| crystal | symmetry | system | theory | remark | result |
|---|---|---|---|---|---|
| Mn2Sn3O8 | #12 | - | WC | - | electronic density of states near the Fermi level (within about 0.4 eV) 0.063 states/eV per atom; degree of spin polarisation around EF 95.72 %; maximum site-projected spin moment 4.604 μB |
| NbWS2Te2 | - | substitutional selenium impurity at the sulfur site (next to 2 Nb and 1 W) in a sheet, 1 of 12 replaced | DFT-r2SCAN | doubtful: the cells may differ in a second way, such as a distortion that only some of them made, so their differences needn't come from the stated change | electronic density of states near the Fermi level (within about 0.4 eV) 0.483 states/eV per atom |
| MoCoPt14 | #123 | - | r2SCAN+rVV10 | - | electronic density of states near the Fermi level (within about 0.4 eV) 1.044 states/eV per atom; degree of spin polarisation around EF -2.47 %; maximum site-projected spin moment 2.347 μB |
| Nb2B3 | Cmcm | - | DFT-r2SCAN | - | electronic density of states near the Fermi level (within about 0.4 eV) 0.275 states/eV per atom |